DFT results

Task: estimate the r²SCAN result for an O vacancy near the interface of Al2O3 on Al0.25Ga0.75N(0001) (0.8 Å into the amorphous Al2O3 from interface 1, the Ga face, (0001), of Al0.25Ga0.75N against Al2O3, at a site bonded to 2 Al + 1 Ga) (remark: one site in one model; a metastable level in HSE06; the same calculation in HSE06 missed its lab check).
Answer: (+1/0) charge transition level above the VBM of Al₀.₂₅Ga₀.₇₅N 1.74 eV

Q: What does TASK give for an N vacancy near the interface of Si₃N₄ on polar Al₀.₂₅Ga₀.₇₅N surfaces (3.4 Å into the amorphous Si3N4 from interface 1, the metal face, (0001), of Al0.25Ga0.75N against Si3N4, at a site bonded to 3 Si) (remark: one site in one model; includes a wider rearrangement of the stack; the same calculation in HSE06 missed its lab check)?
A: The (+1/0) charge transition level above the VBM of Al₀.₂₅Ga₀.₇₅N is 2.70 eV and the (0/-1) charge transition level above the VBM of Al₀.₂₅Ga₀.₇₅N is 2.73 eV.